Computed values

[PBEsol] α-cristobalite SiO2(101) slab bearing 4.9 single silanols (≡Si-OH) per square nanometer of surface, band of the skeletal bend at W bonded to five F and O (mixed with the torsion of OH bonded to Si; one mode per cell) at the reacting site after the step O-SiMe3* + WF6 → O-WF5* + SiMe3F (earlier: SiMe3(NMe2) binds at O-H and loses NMe2 as HNMe2), computational cell 1.6 nm² in area (remark: not checked against measurements; the product may have lower forms; less sure, as it couples to atoms that were held; rough, from few k-points): infrared intensity (per cell, summed over both in-plane directions) = 8.7 km/mol
[PBEsol] Si(100)-(2×1), with one H on each dimer atom, band of the C-C stretch of CH bonded to two C (mixed with the bend of CH bonded to two C; the 2nd highest in wavenumber of 3 such; one mode per cell) at the reacting site after the step Si-H* + CoCp2 → Si-C5H5* + CoH(C5H5), 1.2 nm² cell (remark: not checked against measurements; the product may have lower forms; rough, from few k-points): infrared intensity (per cell, summed over both in-plane directions) = 1.3 km/mol
[PBEsol] a-InGaZnO4 surface at a coverage of 6.9 OH/nm², band of the O-H stretch of hydrogen-bonded OH bonded to Ga (one mode per cell) at the reacting site before the step O-HfCl3* + H2O → O-HfCl2(OH)* + HCl (earlier: HfCl4 binds at O-H and loses Cl as HCl), computational cell 1.2 nm² in area (remark: not checked against measurements; one small patch, and a learned potential made the glass; other bonds also changed, which the equation doesn't show): infrared intensity (per cell, field normal to the surface) = 0.2 km/mol
[rev-vdW-DF2] β-Si3N4(0001) with 6.0 NH2 and 6.0 NH per nm², band of the scissor of NH2 bonded to Hf and Si (3 modes per cell) at the reacting site after the step N-H* + HfBr4 → N-HfBr3* + HBr, 1.5 nm² cell (remark: not checked against measurements; the product may have lower forms): infrared intensity (per cell, field normal to the surface) = 29 km/mol